compound  system  functional  remark  result
the reaction ZrCp2Cl2* → Zr(cyclo[CCHCHCHCH])CpCl2* + H* on Al-terminated D023-ZrAl3(110)  -  r2SCAN+rVV10//rev-vdW-DF2  this method puts whole depositions too far uphill  reaction energy (each species adsorbed separately) -0.26 eV
bixbyite-structure In₂O₃(111) fluorinated to 3.4 F per nm²  ligand transfer F* + HBr → Br* + HF, which hands Br to a top In atom (originally bonded to 3 O and 3 F), 1.78 nm² slab cell  ωB97M-V//r2SCAN+rVV10  not checked against measurements  reaction energy (from the separated reactants to the separated products) -0.60 eV; reaction energy (from the separated reactants to the adsorbed products, before desorption) -1.14 eV; desorption energy of the gaseous product 0.53 eV
the reaction Hf(HN(CH3)2)(N(CH3)2)2N* → Hf(N(CH3)2)2N* + HN(CH3)2* on Hf/N-terminated HfN(100)  -  r2SCAN+rVV10//rev-vdW-DF2  this method puts whole depositions too far uphill  reaction energy (each species adsorbed separately) 0.14 eV
amorphous SiO2 with 4.1 F per nm²  etch step (*O)SiF3 + HF(g) + NH3(g) → *OH + NH3(g) + SiF4(g) (HF breaking the last Si-O back bond, with NH3 as the proton's relay; once the site has reacted with 2 HF), at the Si that starts bonded to F at 1.56, F at 1.57, F at 1.57 and O at 1.60 Å, whose 1.60 Å bond breaks, 1.45 nm² cell  HSE06-D3(BJ)//r2SCAN+rVV10 with a CCSD(T) cluster correction  not checked against measurements; one patch of a glass that a learned potential made; one site of one small amorphous model; the surface is metastable, as it has a lower form  reaction energy (from the separated reactants to the separated products) 0.01 eV; reaction energy (from the separated reactants to the adsorbed products, before desorption) -0.66 eV; desorption energy of both gaseous products 0.67 eV
β-Si₃N₄(0001) (NH₂: 6.0 nm⁻², NH: 6.0 nm⁻²)  etch step (*N)2(*NH)SiCl + HCl(g) + H2O(g) → (*N)(*NH)SiCl2 + *NH + H2O(g) (HCl breaking the Si-N back bond (to *N), with H2O as the proton's relay), A_cell = 1.50 nm²  HSE06-D3(BJ)//r2SCAN+rVV10 with a ωB97M-V cluster correction  not checked against measurements  reaction energy (from the separated reactants to the separated products) 2.01 eV; reaction energy (from the separated reactants to the adsorbed products, before desorption) 1.55 eV
the reaction Mo(N(CH3)2)4* → Mo(CH3NCH2)(N(CH3)2)3* + H* on Si-terminated tetragonal MoSi2(112)  -  RPBE//rev-vdW-DF2  this method puts whole depositions too far uphill  reaction energy (each species adsorbed separately) -0.30 eV
Si₃₂C₁₆O₄₈H₃₂ supercell representing OSG (SiCOH) with one CH₂ bridge per three oxygen bridges  reaction Si-C + CH3OH → Si-OCH3 + H-C of one molecule with one Si-C bond, representative scissile bond of 1.88 Å, attacked Si center bearing 2 O and 2 C, departing C bearing 2 H and 2 Si, angled 107°, 108° and 118° from that bond  r2SCAN+rVV10  this method missed its lab check on reaction energies; the glass is a bond-switching model  reaction energy (from the free gas and the empty glass, negative if favourable) -0.54 eV
reaction cyclo[CCCHCHCHCH]* → CCHCHCHCHC* on Si/Ti-terminated C54-TiSi2(131) (axes a < b < c)  -  optB88-vdW//rev-vdW-DF2  not checked against measurements  reaction energy (each species adsorbed separately) 0.59 eV
decomposition of AlH(CH₃)₂* to AlH(CH₃)* + CH₃* on CH₃-covered Al/Rh-terminated RhAl(110) at 7.9 CH₃/nm²  slab cell with a surface area of 1.01 nm²  r2SCAN+rVV10//rev-vdW-DF2  this method puts whole depositions too far uphill; the surface itself rearranges; the layer rearranges into a higher form than its reference, and a lower one may exist  reaction energy (each species adsorbed separately) -0.43 eV
dissociation of surface-bound cyclo[CH₂CH₂CH₂CH₂CH₂CH] into cyclo[CH₂CH₂CH₂CH₂CHCH]* and H* on Mo₅Si₃(110) terminated by Si  -  rev-vdW-DF2  not checked against measurements  reaction energy (each species adsorbed separately) -0.43 eV
reaction Ru(dmbd)(CO)* → Ru(CO)* + dmbd* on Al/Ru-terminated RuAl(110)  dmbd: 2,3-dimethylbutadiene  rev-vdW-DF2  this method puts whole depositions too far uphill  reaction energy (each species adsorbed separately) 0.53 eV
the reaction RhO(Cp)* → Rh(Cp)* + O* on Rh(100)  -  rev-vdW-DF2  this method puts whole depositions too far uphill; a bond is so stretched that an adsorbate may be little more than its pieces  reaction energy (each species adsorbed separately) 0.05 eV
a-La₂Si₂O₇  reaction Si-O + H2S → Si-SH + H-O of one molecule with one Si-O bond, at one 1.58 Å bond selected for low product energy, attacked Si coordinated by 4 O, leaving O by 1 Si and 2 La, its other bonds at 103° and 147° to the breaking bond  r2SCAN on r2SCAN+rVV10 geometries  the same calculation in r2SCAN+rVV10 missed its lab check on reaction energies; a learned potential made the glass; other bonds change too; the search is unsure in glasses with a metal; the molecule falls apart with no barrier; the attacked bond doesn't fully break  reaction energy (from the free gas and the empty glass, negative if favourable) 1.03 eV
reaction Mo(N(CH3)2)4(NH3)* → Mo(N(CH3)2)3(NH3)* + N(CH3)2* on Mo/N-terminated β-Mo2N(001)  -  optB88-vdW//rev-vdW-DF2  this method puts whole depositions too far uphill  reaction energy (each species adsorbed separately) -1.34 eV
formation of EtCp_ads and H_ads from EtCpH_ads on the Ir(100) slab  EtCpH: 1-ethylcyclopentadiene  RPBE//rev-vdW-DF2  not checked against measurements  reaction energy (each species adsorbed separately) -0.76 eV
reaction Ni(tmeda)(CH3)Cl* + H* → Ni(tmeda)Cl* + CH4* on Al-terminated NiAl(100)  tmeda: tetramethylethylenediamine  r2SCAN+rVV10//rev-vdW-DF2  this method puts whole depositions too far uphill; a bond is so stretched that an adsorbate may be little more than its pieces  reaction energy (each species adsorbed separately) -0.64 eV
InF3(01-12)  ligand transfer F* + AlCl(CH3)2 → Cl* + AlF(CH3)2, which hands Cl to a top In atom (originally bonded to 6 F; already with 1 Cl in place of as many F), 1.17 nm² cell  r2SCAN+rVV10  not checked against measurements; other bonds change too  reaction energy (from the most strongly bound state found to the separated products) 2.45 eV
reaction Al(EtCp)(CH3)2* → Al(EtCp)(CH3)* + CH3* on Al-terminated Ni2Al3(10-11)  -  rev-vdW-DF2  this method puts whole depositions too far uphill; an adsorbate's ring lies on the surface, and has nearly left its metal  reaction energy (each species adsorbed separately) -0.18 eV
reaction CO* → C* + O* on Al-terminated γ-TiAl(110) precovered with 13.9 N per nm²  slab cell with a surface area of 1.37 nm²  rev-vdW-DF2  not checked against measurements; the surface itself rearranges; the layer rearranges into a higher form than its reference, and a lower one may exist; the layer rearranges into a lower form than its reference; an adsorbed state may be short-lived; the layer has a lower arrangement that the search missed; may include a further rebuilding of the surface  reaction energy (each species adsorbed separately) -2.06 eV
amorphous Na2Si2O5  reaction Na-O + HF → Na-F + H-O of one molecule with one Na-O bond, mean over 3 typical bonds  r2SCAN on r2SCAN+rVV10 geometries  the same calculation in r2SCAN+rVV10 missed its lab check on reaction energies; a learned potential made the glass; the search is unsure in glasses with a metal; many such bonds gave no path; at some sites the attacked bond doesn't fully break  reaction energy (from the free gas and the empty glass, negative if favourable) -0.82 eV
hydrogen-passivated (2×1) reconstruction of the germanium (001) surface, outside the reaction site  reaction SnCl4(g) → SnCl3* + Cl* (dissociative adsorption) at the two atoms of one dimer (bare Ge and bare Ge), in-plane supercell area 2.56 nm²  HSE06-D3(BJ)//r2SCAN+rVV10 with a ωB97M-V cluster correction  not checked against measurements  reaction energy (from the separated reactants to the product) -2.81 eV
reaction HCOOH* → CHOH* + O* on Ru(0001) precovered with 0.6 p-cymene per nm²  1.59 nm² cell, cymene: p-cymene  optB88-vdW//rev-vdW-DF2  not checked against measurements; an adsorbed state may be short-lived  reaction energy (each species adsorbed separately) -0.54 eV
reaction W(cyclo[CCHCHCHCHCH])* → W* + cyclo[CCHCHCHCHCH]* on Si-terminated tetragonal WSi2(112) precovered with 14.5 Si per nm²  slab cell with a surface area of 1.24 nm²  optB88-vdW//rev-vdW-DF2  this method puts whole depositions too far uphill; the surface itself rearranges; the layer rearranges into a higher form than its reference, and a lower one may exist; an adsorbed state may be short-lived; the layer rearranges into a lower form than its reference; the search may have missed a lower arrangement of the layer  reaction energy (each species adsorbed separately) -0.11 eV
SiHCl₃* → SiHCl₂* + Cl* on the Si-terminated Mo₃Si(110) surface with 3.7 N(CH₃)₂/nm² preadsorbed  slab cell with a surface area of 1.35 nm²  rev-vdW-DF2  not checked against measurements; the layer rearranges into a higher form than its reference, and a lower one may exist; the search may have missed a lower arrangement of the layer  reaction energy (each species adsorbed separately) -0.91 eV
the reaction CH2CHCHC* → CHCHCHC* + H* on Pt(111)  -  optB88-vdW//rev-vdW-DF2  not checked against measurements  reaction energy (each species adsorbed separately) 0.26 eV
clean amorphous Al₂O₃ surface  etch step *OH + *OH → *O + H2O(g) (H2O forming from OH and a neighbouring OH; once the site has reacted with 2 HCl), reactive O starting with H, Al, Al, Al neighbours at 0.97, 1.85, 1.88, 2.40 Å, losing its 0.97 Å bond, 1.11 nm² simulation cell  rev-vdW-DF2//r2SCAN+rVV10  not checked against measurements; one patch of a glass that a learned potential made; the initial surface may have a lower form  reaction energy (to the separated products) 2.03 eV; reaction energy (to the adsorbed products, before desorption) 1.19 eV
reaction Si3H8* → SiH3SiH2* + SiH3* on Si-terminated PtSi(011) (axes b < a < c) precovered with 3.8 CH2CHCH2 per nm²  slab cell with a surface area of 1.58 nm²  r2SCAN+rVV10//rev-vdW-DF2  not checked against measurements  reaction energy (each species adsorbed separately) -0.80 eV
hydroxylated monoclinic HfO₂(1̄11) surface bearing 2.3 terminal OH and 2.3 bridging OH per nm²  reaction O-H* + O-WF5* → (O)2WF4* + HF (later ligand exchange; following O-H* + WF6 → O-WF5* + HF; the grafted W is bonded to two O of the surface), A_cell = 1.31 nm²  r2SCAN+rVV10  not checked against measurements  reaction energy (to the separated products) 2.09 eV; reaction energy (to the adsorbed products, before desorption) 1.38 eV; desorption energy of the gaseous product 0.70 eV
a-GeSe  reaction Ge-Ge + H2 → Ge-H + H-Ge of one molecule with one Ge-Ge bond, at one 2.65 Å bond selected for low transition-state energy, attacked Ge coordinated by 2 Se and 2 Ge, leaving Ge by 2 Se and 2 Ge, its other bonds at 92°, 114° and 116° to the breaking bond  rev-vdW-DF2 on r2SCAN+rVV10 geometries  the same calculation in r2SCAN+rVV10 missed its lab check on reaction energies; a learned potential made the glass  reaction energy (from the free gas and the empty glass, negative if favourable) 1.01 eV
reaction Ta((CH3)3CN)(N(CH3)2)2(NH2)* → Ta((CH3)3CN)(N(CH3)2)(NH2)* + N(CH3)2* on N-terminated ε-TaN(10-11)  -  RPBE//rev-vdW-DF2  this method puts whole depositions too far uphill  reaction energy (each species adsorbed separately) -1.09 eV
the reaction SiF3CH3* → SiF2CH3* + F* on Si-terminated HfSi(210) (axes b < c < a)  -  RPBE//rev-vdW-DF2  not checked against measurements  reaction energy (each species adsorbed separately) -0.33 eV
amorphous Si-O-C network in which 9% of the atoms are C and none are H (model stoichiometry Si₄₂C₁₀O₆₄)  reaction Si-O + H2S → Si-SH + H-O of one molecule with one Si-O bond, attack on Si bonded to 4 O, cleaving one typical 1.63 Å bond to O that bridges 2 Si at 134°  r2SCAN on r2SCAN+rVV10 geometries  the same calculation in r2SCAN+rVV10 missed its lab check on reaction energies; the glass is a bond-switching model  reaction energy (from the free gas and the empty glass, negative if favourable) 1.90 eV